Relaxed structures from a DFT study of SiHI2 adsorbed on Si-terminated C54-TiSi2(111) precovered with 3.9 (Cp) per nm²

They can include metastable forms and reference structures, such as a clean host or a free molecule. Learned potentials proposed many of the starting structures, and made any amorphous part.

A slab (C35H36I2Si65Ti32), relaxed in rev-vdW-DF2 with the first 40 atoms held:
170
Lattice="13.9682 0 0 -5.9337 13.0041 0 0 0 25" pbc="T T F"
Si 10.981 0.555 6
Si 1.509 2.181 6
Si 6.006 3.806 6
Si 10.502 5.432 6
Si 1.03 7.057 6
Si 5.526 8.683 6
Si -3.946 10.308 6
Si 0.551 11.934 6
Si 8.08 1.548 6.934
Si -1.392 3.174 6.934
Si 3.104 4.799 6.934
Si 7.601 6.425 6.934
Si -1.871 8.05 6.934
Si 2.625 9.676 6.934
Si 7.122 11.301 6.934
Si -2.35 12.927 6.934
Ti 13.449 0.798 7.256
Ti 3.977 2.423 7.256
Ti 8.473 4.049 7.256
Ti -0.999 5.674 7.256
Ti 3.498 7.3 7.256
Ti 7.994 8.925 7.256
Ti -1.478 10.551 7.256
Ti 3.019 12.176 7.256
Ti 6.051 0.165 8.19
Ti 10.548 1.791 8.19
Ti 1.076 3.416 8.19
Ti 5.572 5.042 8.19
Ti 10.068 6.667 8.19
Ti 0.597 8.293 8.19
Ti 5.093 9.918 8.19
Ti -4.379 11.544 8.19
Si 1.948 1.04 8.512
Si 6.445 2.666 8.512
Si 10.941 4.291 8.512
Si 1.469 5.917 8.512
Si 5.965 7.542 8.512
Si -3.506 9.168 8.512
Si 0.99 10.793 8.512
Si 5.486 12.419 8.512
Si 8.475 0.472 9.4
Si 3.536 3.718 9.431
Si 3.027 8.589 9.434
Si 7.577 10.183 9.414
Si -1.951 11.832 9.445
Si 12.97 2.087 9.469
Si 8.019 5.365 9.455
Si -1.469 6.973 9.458
Si 8.819 3.006 9.637
Si 4.315 1.299 9.714
Si -0.62 4.565 9.707
Si 3.867 6.173 9.712
Si -1.113 9.417 9.747
Si 7.867 12.69 9.733
Si 8.383 7.795 9.776
Si 3.361 11.079 9.768
Si 1.483 2.312 10.538
Si 5.94 3.93 10.547
Si 0.436 12.04 10.496
Si 10.966 0.627 10.641
Si 10.425 5.535 10.614
Si 0.966 7.159 10.585
Si 5.444 8.709 10.633
Si -4.012 10.428 10.562
Ti 5.853 11.208 10.919
Ti 6.732 1.521 11.043
Ti 1.88 4.787 11.118
Ti 1.339 9.662 11.075
Ti -3.596 12.907 11.117
Ti 6.341 6.379 11.203
Ti -3.122 8.03 11.218
Ti 11.32 3.112 11.264
Si 9.136 1.671 11.794
Ti 8.497 4.119 11.903
Ti -1.08 5.747 11.871
Ti 3.367 7.344 11.879
Ti 13.222 0.855 12.024
Ti 3.885 2.448 11.988
Ti 7.816 9.031 11.978
Ti -1.505 10.572 12.015
Si -0.137 3.446 12.139
Si 4.832 0.113 12.201
Si 4.276 4.984 12.218
Si -0.57 8.189 12.237
Si 3.775 9.772 12.177
H 6.4 10.172 12.245
Si 8.421 11.56 12.21
Ti 3.195 12.237 12.18
Si 8.78 6.639 12.282
Si 1.547 1.884 12.927
Si 6.172 3.592 12.904
Si 0.769 11.63 12.882
Si -3.881 9.968 13.001
Si 10.696 5.529 13.206
Si 1.185 6.696 13.169
Si 5.757 11.933 13.246
C 10.199 2.441 13.343
C 11.679 2.166 13.432
Si 5.311 7.997 13.488
C 9.492 1.101 13.662
C 11.899 0.81 14.02
H 12.212 2.939 13.992
H 9.825 3.233 14.005
C 10.51 0.161 14.199
C 6.482 9.301 14.202
H 8.607 1.254 14.286
H 2.88 11.836 14.256
Si 4.026 1.594 14.43
H -1.629 11.594 14.473
C -1.952 10.56 14.57
C 1.829 11.608 14.574
H -0.056 9.44 14.702
C 6.004 10.659 14.68
H 1.594 3.944 14.786
H -0.325 5.812 14.826
C -1.136 9.448 14.791
H 4.57 0.267 14.883
H 12.554 0.782 14.901
H 3.873 6.525 14.883
H 8.108 8.024 14.927
H 2.304 9.4 14.871
C -3.324 10.191 14.944
H 6.323 5.475 14.955
C 0.741 6.04 15
C 7.579 8.973 14.984
H 4.961 10.584 15.052
C 10.485 5.266 15.215
C 4.766 7.096 15.181
H 4.368 12.794 15.213
H 8.22 5.095 15.271
C 1.931 10.323 15.315
H -4.009 10.955 15.321
H 7.009 0.612 15.379
C 1.557 4.862 15.366
H 10.584 6.339 15.445
C -1.931 8.405 15.357
C 5.956 6.308 15.549
C -3.224 8.856 15.496
C 9.174 4.696 15.601
H -1.563 7.426 15.649
C 1.299 12.569 15.57
I 1.763 1.031 15.826
C 6.911 10.999 15.801
C 11.472 4.405 15.913
H -1.417 4.548 15.908
H 9.92 8.286 15.917
C 7.822 10.008 15.968
C 0.995 7.011 16.093
I 5.355 2.857 16.233
H 0.535 7.988 16.182
C 4.605 8.062 16.286
C 9.377 3.6 16.394
H 3.802 8.789 16.363
H 6.818 11.894 16.418
C 2.237 5.133 16.518
C 10.802 3.423 16.588
C 1.495 10.527 16.593
C 6.472 6.804 16.716
H 8.586 9.974 16.743
C 1.081 11.905 16.742
H 8.599 2.958 16.807
H 2.935 4.467 17.021
C 1.886 6.463 16.968
H 11.262 2.634 17.183
H 7.366 6.441 17.224
C 5.627 7.884 17.176
H 1.447 9.774 17.38
H 0.647 12.339 17.643
H 2.283 6.941 17.863
H 5.795 8.466 18.082

A slab (C35H36I2Si65Ti32), relaxed in rev-vdW-DF2 with the first 40 atoms held:
170
Lattice="13.9682 0 0 -5.9337 13.0041 0 0 0 25" pbc="T T F"
Si 10.981 0.555 6
Si 1.509 2.181 6
Si 6.006 3.806 6
Si 10.502 5.432 6
Si 1.03 7.057 6
Si 5.526 8.683 6
Si -3.946 10.308 6
Si 0.551 11.934 6
Si 8.08 1.548 6.934
Si -1.392 3.174 6.934
Si 3.104 4.799 6.934
Si 7.601 6.425 6.934
Si -1.871 8.05 6.934
Si 2.625 9.676 6.934
Si 7.122 11.301 6.934
Si -2.35 12.927 6.934
Ti 13.449 0.798 7.256
Ti 3.977 2.423 7.256
Ti 8.473 4.049 7.256
Ti -0.999 5.674 7.256
Ti 3.498 7.3 7.256
Ti 7.994 8.925 7.256
Ti -1.478 10.551 7.256
Ti 3.019 12.176 7.256
Ti 6.051 0.165 8.19
Ti 10.548 1.791 8.19
Ti 1.076 3.416 8.19
Ti 5.572 5.042 8.19
Ti 10.068 6.667 8.19
Ti 0.597 8.293 8.19
Ti 5.093 9.918 8.19
Ti -4.379 11.544 8.19
Si 1.948 1.04 8.512
Si 6.445 2.666 8.512
Si 10.941 4.291 8.512
Si 1.469 5.917 8.512
Si 5.965 7.542 8.512
Si -3.506 9.168 8.512
Si 0.99 10.793 8.512
Si 5.486 12.419 8.512
Si 8.505 0.466 9.445
Si 8.028 5.332 9.444
Si 3.023 8.591 9.44
Si 7.529 10.217 9.443
Si -1.941 11.836 9.449
Si 12.992 2.07 9.464
Si 3.527 3.707 9.454
Si -1.468 6.949 9.467
Si 4.349 1.295 9.749
Si 8.859 2.923 9.732
Si -0.613 4.523 9.741
Si 3.858 6.161 9.71
Si 8.355 7.789 9.711
Si -1.114 9.421 9.745
Si 3.382 11.059 9.748
Si 7.895 12.67 9.719
Si 5.459 8.805 10.538
Si -4.025 10.408 10.545
Si 10.908 0.652 10.608
Si 1.463 2.289 10.623
Si 5.947 3.912 10.579
Si 10.427 5.522 10.592
Si 0.945 7.154 10.574
Si 0.544 12.057 10.577
Ti 6.834 1.525 11.115
Ti 1.852 4.783 11.121
Ti 6.336 6.401 11.088
Ti 11.349 3.135 11.2
Ti -3.137 8.017 11.172
Ti 1.371 9.633 11.157
Ti 5.879 11.278 11.16
Ti -3.584 12.871 11.169
Ti 13.375 0.858 11.892
Ti 8.334 4.141 11.887
Ti -1.084 5.695 11.909
Ti 3.412 7.376 11.876
Ti 7.9 8.974 11.907
Ti 3.921 2.462 12.009
Ti -1.578 10.545 12.005
Ti 2.966 12.26 12.015
Si 4.883 0.056 12.214
Si 9.272 1.798 12.201
Si 4.299 5.011 12.167
Si 8.822 6.597 12.208
Si -0.619 8.165 12.238
Si 3.821 9.891 12.218
Si 8.307 11.507 12.223
Si -0.096 3.341 12.314
Si 5.586 8.376 12.897
Si -3.924 10.02 12.981
Si 0.67 11.452 13.008
Si 6.114 3.567 13.068
Si 10.61 5.238 13.137
Si 1.173 6.709 13.092
Si 11.165 0.738 13.212
Si 1.661 1.753 13.151
H 7.998 8.562 13.951
H 4.302 2.057 14.254
C 6.929 8.613 14.33
H 8.412 0.26 14.403
H 4.509 11.547 14.545
C 2.376 12.185 14.47
C 5.14 2.719 14.593
H 9.983 3.544 14.588
H -1.68 11.272 14.577
C 3.457 11.288 14.609
H 1.611 4.983 14.661
C -2.161 10.303 14.701
H 6.79 1.193 14.847
H 6.611 6.389 14.756
H -0.497 8.844 14.85
C 1.52 6.053 14.933
C -1.555 9.066 14.943
H 6.812 10.79 14.93
C 10.287 4.54 14.958
C -3.603 10.142 14.975
C 1.153 11.494 14.961
H 11.811 2.015 15.109
H 3.727 6.619 15.139
C 6.541 7.412 15.121
C 11.184 1.107 15.196
C 6.3 2.076 15.238
C 6.644 9.754 15.212
C 2.967 10.084 15.208
H 3.926 4.486 15.336
H -4.228 10.969 15.322
H 8.211 5.35 15.401
C -2.542 8.144 15.389
H 3.576 9.215 15.438
C 1.62 10.211 15.45
Si 1.62 1.032 15.451
C 4.783 3.835 15.481
C -3.763 8.791 15.457
H 0.357 12.047 15.473
H 9.157 2.094 15.586
H -1.558 4.047 15.603
C 2.728 6.634 15.573
H -2.369 7.102 15.642
H -5.186 12.83 15.624
H -0.596 6.015 15.744
C 9.225 5.193 15.754
H 9.267 8.349 15.79
C 9.909 1.378 15.909
C 11.451 4.487 15.865
C 0.43 6.336 15.886
H 0.998 9.462 15.933
H 6.91 12.699 15.865
C 11.849 0.089 16.051
C 6.64 2.81 16.348
C 6.047 7.839 16.326
C 6.12 9.279 16.385
C 5.699 3.887 16.502
I 3.658 0.292 16.721
C 2.363 7.203 16.757
I 0.676 2.8 16.909
C 0.935 7.027 16.949
C 9.848 0.609 17.033
H 7.487 2.626 17.007
C 9.728 5.505 16.983
C 11.111 5.065 17.052
H 5.642 7.197 17.107
C 5.119 12.816 17.122
H 5.775 9.89 17.218
H 5.718 4.624 17.304
H 3.022 7.732 17.446
H 9.027 0.586 17.75
H 9.187 6.001 17.789
H 0.368 7.384 17.809
H -2.201 5.192 17.914
H 5.354 12.129 17.934

A slab (C35H36I2Si65Ti32), relaxed in rev-vdW-DF2 with the first 40 atoms held:
170
Lattice="13.9682 0 0 -5.9337 13.0041 0 0 0 25" pbc="T T F"
Si 10.981 0.555 6
Si 1.509 2.181 6
Si 6.006 3.806 6
Si 10.502 5.432 6
Si 1.03 7.057 6
Si 5.526 8.683 6
Si -3.946 10.308 6
Si 0.551 11.934 6
Si 8.08 1.548 6.934
Si -1.392 3.174 6.934
Si 3.104 4.799 6.934
Si 7.601 6.425 6.934
Si -1.871 8.05 6.934
Si 2.625 9.676 6.934
Si 7.122 11.301 6.934
Si -2.35 12.927 6.934
Ti 13.449 0.798 7.256
Ti 3.977 2.423 7.256
Ti 8.473 4.049 7.256
Ti -0.999 5.674 7.256
Ti 3.498 7.3 7.256
Ti 7.994 8.925 7.256
Ti -1.478 10.551 7.256
Ti 3.019 12.176 7.256
Ti 6.051 0.165 8.19
Ti 10.548 1.791 8.19
Ti 1.076 3.416 8.19
Ti 5.572 5.042 8.19
Ti 10.068 6.667 8.19
Ti 0.597 8.293 8.19
Ti 5.093 9.918 8.19
Ti -4.379 11.544 8.19
Si 1.948 1.04 8.512
Si 6.445 2.666 8.512
Si 10.941 4.291 8.512
Si 1.469 5.917 8.512
Si 5.965 7.542 8.512
Si -3.506 9.168 8.512
Si 0.99 10.793 8.512
Si 5.486 12.419 8.512
Si 8.018 5.32 9.443
Si 3.023 8.59 9.447
Si 7.529 10.218 9.447
Si 8.498 0.463 9.457
Si 12.999 2.073 9.46
Si 3.521 3.709 9.454
Si -1.466 6.955 9.459
Si -1.943 11.838 9.455
Si 4.356 1.286 9.738
Si 8.854 2.922 9.738
Si -0.622 4.526 9.732
Si 3.862 6.163 9.723
Si 8.351 7.782 9.703
Si -1.116 9.429 9.743
Si 7.896 12.665 9.72
Si 3.384 11.055 9.762
Si -4.031 10.427 10.546
Si 10.899 0.659 10.571
Si 1.446 2.29 10.602
Si 5.936 3.91 10.591
Si 10.421 5.523 10.59
Si 0.953 7.15 10.569
Si 5.467 8.812 10.551
Si 0.524 12.059 10.591
Ti 6.827 1.532 11.143
Ti 6.341 6.397 11.087
Ti -3.142 8.019 11.147
Ti 11.342 3.131 11.182
Ti 1.867 4.774 11.156
Ti 1.378 9.631 11.181
Ti 5.879 11.301 11.185
Ti -3.587 12.894 11.193
Ti 13.431 0.873 11.874
Ti 3.885 2.472 11.916
Ti 8.313 4.134 11.901
Ti -1.094 5.717 11.892
Ti 3.444 7.356 11.915
Ti 7.899 8.978 11.887
Ti -1.588 10.564 12.008
Ti 2.976 12.264 12.029
Si 4.864 0.089 12.247
Si 9.264 1.81 12.217
Si 4.361 4.962 12.207
Si 8.833 6.587 12.213
Si -0.645 8.189 12.219
Si 3.834 9.885 12.229
Si 8.322 11.507 12.248
Si -0.157 3.371 12.274
Si 5.613 8.351 12.913
Si -3.923 9.943 12.956
Si 0.66 11.467 13.021
Si 11.156 0.643 13.083
Si 10.62 5.188 13.119
Si 1.147 6.751 13.051
Si 1.656 1.967 13.199
Si 6.105 3.488 13.167
H 8.016 8.758 13.907
C 6.963 8.589 14.32
H 8.16 0.384 14.5
H 10.292 3.464 14.63
H 1.571 5.069 14.646
H 4.442 11.841 14.63
C 2.259 12.303 14.552
H 3.944 6.307 14.717
H 7.126 6.347 14.682
C -2.252 10.287 14.726
H -1.917 11.323 14.696
C 3.412 11.504 14.68
H 12.008 1.994 14.839
H 4.324 3.014 14.833
H -0.393 9.082 14.794
H 5.76 0.782 14.948
C 1.666 6.149 14.874
C -1.473 9.13 14.862
C -3.657 9.888 14.943
C 11.468 1.047 15.02
C 5.416 3.004 14.983
C 10.625 4.466 14.958
H 6.524 10.7 15.028
C 1.102 11.474 14.991
C 6.897 7.325 15.1
H -1.111 4.058 15.241
C -2.325 8.036 15.197
C 3.035 10.236 15.216
C 3.038 6.561 15.267
H -2.008 7.008 15.343
C -3.626 8.489 15.288
C 6.583 9.645 15.278
H -4.406 10.576 15.342
H 7.352 12.705 15.309
C 5.995 1.728 15.425
H 3.725 9.425 15.43
C 1.677 10.222 15.434
H 9.471 7.887 15.539
H 0.252 11.916 15.521
C 12.333 0.053 15.703
Si 1.436 1.933 15.65
C 11.928 4.434 15.67
H 9.503 1.926 15.801
H 8.624 5.188 15.754
C 5.942 4.003 15.938
H 5.651 5.05 15.94
C 9.686 5.055 15.938
H 1.128 9.398 15.875
C 10.333 1.24 15.959
H -0.012 2.062 15.993
H -0.253 6.425 16.048
C 0.812 6.615 15.978
C 6.5 7.629 16.373
C 6.833 1.96 16.48
C 2.966 7.229 16.457
C 6.308 9.059 16.482
C 6.801 3.373 16.797
I -3.78 12.839 16.796
C -2.214 4.944 16.923
C 1.589 7.262 16.897
C 5.832 12.72 16.896
H 7.425 1.211 17.008
H 3.808 7.651 17.004
C 10.528 0.454 17.055
C 10.366 5.336 17.086
I 2.457 3.616 17.171
H 6.342 6.914 17.18
H 5.971 9.579 17.379
H 7.374 3.842 17.596
H 6.249 12.027 17.627
H -1.438 5.049 17.681
H 1.24 7.712 17.827
H 9.868 0.385 17.919
H 9.945 5.78 17.988

A slab (C35H36I2Si65Ti32), relaxed in rev-vdW-DF2 with the first 40 atoms held:
170
Lattice="13.9682 0 0 -5.9337 13.0041 0 0 0 25" pbc="T T F"
Si 10.981 0.555 6
Si 1.509 2.181 6
Si 6.006 3.806 6
Si 10.502 5.432 6
Si 1.03 7.057 6
Si 5.526 8.683 6
Si -3.946 10.308 6
Si 0.551 11.934 6
Si 8.08 1.548 6.934
Si -1.392 3.174 6.934
Si 3.104 4.799 6.934
Si 7.601 6.425 6.934
Si -1.871 8.05 6.934
Si 2.625 9.676 6.934
Si 7.122 11.301 6.934
Si -2.35 12.927 6.934
Ti 13.449 0.798 7.256
Ti 3.977 2.423 7.256
Ti 8.473 4.049 7.256
Ti -0.999 5.674 7.256
Ti 3.498 7.3 7.256
Ti 7.994 8.925 7.256
Ti -1.478 10.551 7.256
Ti 3.019 12.176 7.256
Ti 6.051 0.165 8.19
Ti 10.548 1.791 8.19
Ti 1.076 3.416 8.19
Ti 5.572 5.042 8.19
Ti 10.068 6.667 8.19
Ti 0.597 8.293 8.19
Ti 5.093 9.918 8.19
Ti -4.379 11.544 8.19
Si 1.948 1.04 8.512
Si 6.445 2.666 8.512
Si 10.941 4.291 8.512
Si 1.469 5.917 8.512
Si 5.965 7.542 8.512
Si -3.506 9.168 8.512
Si 0.99 10.793 8.512
Si 5.486 12.419 8.512
Si 7.545 10.205 9.441
Si 8.489 0.448 9.453
Si 12.995 2.079 9.451
Si 3.533 3.706 9.473
Si 8.022 5.334 9.452
Si -1.435 6.963 9.453
Si 3.041 8.576 9.46
Si -1.932 11.837 9.457
Si 4.361 1.277 9.727
Si -0.628 4.539 9.739
Si 3.883 6.156 9.746
Si 8.36 7.787 9.724
Si -1.106 9.417 9.722
Si 3.392 11.029 9.732
Si 7.885 12.66 9.736
Si 8.845 2.927 9.751
Si 10.925 0.662 10.576
Si 1.424 2.304 10.554
Si 5.974 3.917 10.622
Si 10.458 5.539 10.592
Si 0.981 7.14 10.6
Si 5.443 8.787 10.591
Si -4.037 10.429 10.589
Si 0.471 12.024 10.587
Ti 6.838 1.502 11.148
Ti 11.338 3.131 11.116
Ti 6.352 6.403 11.131
Ti -3.138 8.028 11.105
Ti 5.875 11.262 11.103
Ti 1.882 4.755 11.242
Ti 1.384 9.629 11.184
Ti -3.591 12.908 11.183
Ti 13.37 0.871 11.93
Ti 3.945 2.478 11.883
Ti -1.077 5.758 11.918
Ti 3.401 7.34 11.925
Ti 7.87 8.994 11.915
Ti -1.613 10.626 11.896
Ti 2.9 12.195 11.907
Ti 8.429 4.085 12.036
Si 9.362 1.665 12.24
Si 8.823 6.638 12.179
Si -0.691 8.258 12.155
Si 4.831 0.102 12.259
Si -0.22 3.39 12.252
Si 4.425 4.951 12.309
Si 3.869 9.841 12.273
Si 8.347 11.476 12.259
Si 11.086 0.089 13.043
Si 1.648 1.924 12.985
Si 10.669 5.151 13.053
Si 5.641 8.354 13.144
Si -3.833 10.021 13.126
Si 0.633 11.624 13.127
Si 6.163 3.385 13.202
Si 1.12 6.955 13.211
H 8.702 3.806 14.242
C 9.685 4.284 14.527
H 5.798 11.367 14.541
H 7.308 0.831 14.598
H 11.013 2.447 14.731
H -2.611 7.641 14.815
H 0.04 8.26 14.827
H 8.863 8.687 14.78
H -0.244 10.121 14.807
C 5.667 12.425 14.839
H 4.292 7.23 14.931
C -4.185 9.281 14.922
H 7.879 12.99 14.913
C 5.225 7.808 15.019
C 0.226 11.104 14.995
H 5.017 2.184 15.07
C 6.015 2.656 15.052
C 10.698 3.404 15.139
C 0.633 7.361 15.097
C 7.162 1.729 15.194
Si 1.53 2.644 15.232
H -1.101 5.879 15.233
H 6.732 6.128 15.236
H 8.929 6.291 15.285
C -2.968 8.535 15.319
H -1.691 12.287 15.314
C 12.828 0.06 15.377
C 9.598 5.448 15.436
I 2.876 4.688 15.531
C 6.417 7.123 15.544
H 0.14 3.06 15.598
H 4.4 9.846 15.624
C -0.269 6.367 15.739
C 5.176 9.093 15.745
H 2.304 10.462 15.663
C -0.692 12.046 15.673
H 3.6 12.358 15.777
C -4.288 10.384 15.905
C 1.423 11.064 15.869
H 8.873 11.114 15.929
C 4.636 12.681 15.856
C 6.253 3.682 16.097
H 2.413 8.426 16.06
C 7.988 2.192 16.179
C 1.595 7.721 16.17
C 11.182 4.02 16.265
H 5.583 4.505 16.32
C 10.508 5.278 16.448
C 7.042 7.958 16.435
C -2.398 9.169 16.388
H 8.924 1.736 16.488
C 12.517 0.657 16.568
C 6.278 9.179 16.554
C 7.423 3.399 16.739
C -3.219 10.305 16.752
C -0.084 12.517 16.799
C 11.124 0.42 16.863
H 11.976 3.631 16.901
H -1.475 8.876 16.89
C 1.228 11.91 16.919
I 2.309 1.091 17.009
C 0.099 6.218 17.042
H 7.973 7.755 16.964
H 13.207 1.2 17.212
H 10.721 6.001 17.235
H 6.547 10.032 17.177
C 1.244 7.068 17.313
H 5.436 0.243 17.493
H 7.869 3.986 17.541
H -2.999 10.988 17.571
H 1.942 12.121 17.715
H 10.608 0.783 17.752
H -0.38 5.566 17.773
H 1.753 7.146 18.273

A slab (C35H35Si64Ti32), relaxed in rev-vdW-DF2 with the first 40 atoms held:
166
Lattice="13.9682 0 0 -5.9337 13.0041 0 0 0 25" pbc="T T F"
Si 10.981 0.555 6
Si 1.509 2.181 6
Si 6.006 3.806 6
Si 10.502 5.432 6
Si 1.03 7.057 6
Si 5.526 8.683 6
Si -3.946 10.308 6
Si 0.551 11.934 6
Si 8.08 1.548 6.934
Si -1.392 3.174 6.934
Si 3.104 4.799 6.934
Si 7.601 6.425 6.934
Si -1.871 8.05 6.934
Si 2.625 9.676 6.934
Si 7.122 11.301 6.934
Si -2.35 12.927 6.934
Ti 13.449 0.798 7.256
Ti 3.977 2.423 7.256
Ti 8.473 4.049 7.256
Ti -0.999 5.674 7.256
Ti 3.498 7.3 7.256
Ti 7.994 8.925 7.256
Ti -1.478 10.551 7.256
Ti 3.019 12.176 7.256
Ti 6.051 0.165 8.19
Ti 10.548 1.791 8.19
Ti 1.076 3.416 8.19
Ti 5.572 5.042 8.19
Ti 10.068 6.667 8.19
Ti 0.597 8.293 8.19
Ti 5.093 9.918 8.19
Ti -4.379 11.544 8.19
Si 1.948 1.04 8.512
Si 6.445 2.666 8.512
Si 10.941 4.291 8.512
Si 1.469 5.917 8.512
Si 5.965 7.542 8.512
Si -3.506 9.168 8.512
Si 0.99 10.793 8.512
Si 5.486 12.419 8.512
Si 8.493 0.469 9.447
Si 3.538 3.694 9.45
Si 8.017 5.325 9.446
Si 3.024 8.58 9.449
Si 7.53 10.215 9.448
Si 13.008 2.083 9.459
Si -1.471 6.951 9.471
Si -1.937 11.828 9.453
Si 4.352 1.284 9.723
Si 8.848 2.933 9.739
Si -0.627 4.535 9.748
Si 3.859 6.153 9.724
Si 8.359 7.784 9.723
Si 3.375 11.054 9.748
Si 7.89 12.664 9.703
Si -1.109 9.42 9.752
Si 5.468 8.812 10.546
Si -4.02 10.413 10.541
Si 10.902 0.668 10.55
Si 1.465 2.28 10.552
Si 5.927 3.914 10.608
Si 10.416 5.534 10.613
Si 0.944 7.153 10.592
Si 0.523 12.064 10.577
Ti 6.825 1.531 11.132
Ti 1.869 4.772 11.132
Ti 6.337 6.406 11.092
Ti 11.331 3.133 11.175
Ti -3.136 8.035 11.187
Ti 1.372 9.646 11.152
Ti 5.865 11.308 11.159
Ti -3.592 12.877 11.152
Ti 13.419 0.89 11.842
Ti 3.933 2.481 11.891
Ti 8.298 4.136 11.923
Ti -1.136 5.736 11.915
Ti 3.415 7.349 11.896
Ti 7.91 8.978 11.917
Ti -1.569 10.574 12.007
Ti 2.996 12.264 12.021
Si 4.874 0.098 12.232
Si 9.263 1.814 12.198
Si 8.834 6.584 12.239
Si 3.825 9.875 12.209
Si 8.286 11.523 12.198
Si -0.248 3.43 12.287
Si 4.356 4.964 12.257
Si -0.598 8.188 12.262
Si 1.632 2.038 12.917
Si 5.591 8.367 12.909
Si 11.167 0.615 13.035
Si -3.929 10.075 12.983
Si 0.682 11.489 13.001
Si 1.155 6.662 13.103
Si 6.099 3.467 13.225
Si 10.6 5.153 13.199
H 8.004 8.576 13.967
C 6.935 8.66 14.34
H 8.438 0.297 14.421
C 2.426 12.223 14.528
H 11.837 2.231 14.619
H 1.684 4.887 14.618
H -1.809 11.574 14.592
H 4.559 11.591 14.611
C -2.232 10.581 14.738
C 3.506 11.341 14.689
H 9.808 3.545 14.818
H 6.572 6.45 14.817
H -0.488 9.214 14.844
C 11.635 1.189 14.915
H 4.671 2.215 14.877
C 1.541 5.942 14.921
H 6.87 10.856 14.909
H -0.175 0.437 14.965
C -1.552 9.376 14.959
C -3.659 10.328 14.998
C 1.193 11.512 14.961
C 5.564 2.831 15.065
C 10.266 4.52 15.068
H 3.714 6.62 15.097
C 6.515 7.484 15.152
C 6.67 9.825 15.196
C 3.014 10.116 15.237
H -4.357 11.115 15.299
H 7.107 1.209 15.415
H 8.347 5.694 15.373
C -2.483 8.39 15.39
C 1.66 10.223 15.441
C 12.825 0.487 15.463
C 2.717 6.6 15.536
C -3.74 8.965 15.467
H 3.624 9.246 15.462
H 0.39 12.048 15.48
H -2.244 7.353 15.605
C 6.727 2.184 15.693
H 4.557 4.779 15.671
H -0.574 5.826 15.727
H -1.656 3.821 15.827
C 5.378 4.082 15.826
C 9.324 5.429 15.762
H 9.313 8.464 15.777
H 9.62 1.502 15.93
C 0.438 6.195 15.863
H 1.042 9.454 15.895
C 10.609 1.051 15.971
C 11.423 4.427 15.993
C 6.021 7.948 16.345
C 6.129 9.386 16.376
C 7.227 3.015 16.66
C 6.389 4.187 16.744
C 2.321 7.2 16.697
C 6.563 12.964 16.679
C 9.878 5.835 16.939
C 0.906 6.957 16.897
C 11.126 0.311 16.994
C 11.181 5.211 17.082
H 5.595 7.33 17.136
H 5.797 10.023 17.195
H 8.116 2.842 17.267
H 7.225 12.384 17.323
H 6.554 5.018 17.428
H 2.951 7.79 17.363
H 9.426 6.516 17.66
H 0.319 7.325 17.739
H 10.604 0.037 17.911
H -2.109 5.359 17.923
